Simulation summary

PBEsol predicts that Mn substituting for Cr in tetragonal In5CrMg (P4/mmm) (on 1 of 4 sublattice sites) has an electronic DOS in a window of about ±0.4 eV centered on the Fermi energy of 0.479 states/eV per atom, a spin polarisation near the Fermi level of 4.25 %, a net μ_spin per cell of 0.178 μB and a maximum local spin moment of 3.412 μB.
r2SCAN+D3(BJ) gives a two-dimensional (2D) nanosheet of monoclinic Pt3V2S3Se7 (Cm) (2-layer slab) an avg. NN distance rNN of 2.408 Å, a thickness between the outermost atoms of 9.230 Å and an average layer-to-layer distance of 5.780 Å.
r2SCAN predicts that Ge substituting for Al in cubic AlAg (Fd-3m) (on 1 of 16 sublattice sites) (remark: doubtful) has an energy of substitution of 0.53 eV.
WC gives the (11-20) surface of CsSnSb (P63mc) (6.7 Å film) an ionisation energy of 2.55 eV.
HSE06 gives the (001) surface plane of orthorhombic Al2CuAu6 (Fmmm) (18.6 Å slab) (remark: doubtful: it includes the strain energy of another functional's geometry) a surface formation energy of 1.02 J/m2.
vdW-DF3-opt2 gives a neutral Ir-on-Cu antisite defect in cubic CuIr7 (Fm-3m) (32-atom supercell, Ir-rich conditions) (remark: doubtful: it includes the strain energy of another functional's geometry) an energy of formation of -0.28 eV.
HISS predicts that the (11-20) surface plane of rhombohedral AlCdSbS (R3m) (6.4 Å slab) has a theoretical minimum direct band gap of 1.961 eV.
PBEsol predicts that orthorhombic CuFrO (Cmcm) has a hole effective mass (harmonic mean over directions) of 0.774 m_0, a shear modulus (VRH average) of 6.66 GPa, a Hill-averaged Young's modulus of 18.15 GPa, a ν_VRH of 0.362 and a polycrystalline longitudinal elastic wave velocity vl of 2.201 km/s.
HSE06 gives the (100) surface of Fe4Pt2Pd3 (C2/m) (4.0 Å film) (remark: doubtful) an electron work function of 4.38 eV.
r2SCAN predicts that the (101) surface plane of tetragonal PdFe4Hf5 (P4/mmm) (12.1 Å slab) has an electronic DOS in a window of about ±0.2 eV centered on the Fermi energy of 0.615 states/eV per atom.
PET-OMat-S (machine-learned potential) predicts that the (010) surface of Li2NiO3 (C2/m) (8.4 Å film) has a surface formation energy of 1.98 J/m2.
PBEsol gives triclinic MnMg2I3Br3 (P1) a maximum local spin moment of 4.335 μB.
r2SCAN+D3(BJ) predicts that Li substituting for Ga (site 1 of 3) in orthorhombic Ga4AgBa2Ge3 (C222) (on 1 of 12 sublattice sites) has an electronic DOS in a window of about ±0.4 eV centered on the Fermi energy of 0.290 states/eV per atom.
rev-vdW-DF2 predicts that tetragonal GaMoNbTi (P4mm) has an electronic DOS in a window of about ±0.4 eV centered on the Fermi energy of 0.530 states/eV per atom.
HSE06 predicts that a neutral Pd-on-Te antisite in a sheet of PtPd2Te3Se3 (36-atom cell, from the pure elements) has an energy of formation of 1.12 eV.
MACE-MPA-0 (machine-learned potential) gives Ba5SSe4 (Immm) a shear modulus (VRH average) of 23.80 GPa, a Hill-averaged Young's modulus of 60.07 GPa, a ν_VRH of 0.262, a polycrystalline longitudinal elastic wave velocity vl of 3.954 km/s, a polycrystalline transverse sound velocity of 2.246 km/s and a θD^el of 224.3 K.